crystal; system; functional; remark; result
Co at the coincidence interface of Cu(111) with Al-terminated wurtzite AlN(0001); substituting on the most open Cu site, one solute atom per 0.72 nm², matched at 13:9 surface cells, rotated by 13.9°, AlN strained by -2.2% and -2.2%; r2SCAN meta-GGA; "not checked against measurements; an idealized interface, with no sites tried inside the AlN"; segregation energy from a substitutional site in bulk Cu (negative if bound) 0.04 eV
Ar at the Σ17 (410)[001] symmetric tilt grain boundary in fcc Cu; one solute atom per 0.79 nm²; RPBE; the same calculation in r2SCAN missed its lab check; segregation energy from a substitutional site in bulk Cu (negative if bound) (most stable site) -1.84 eV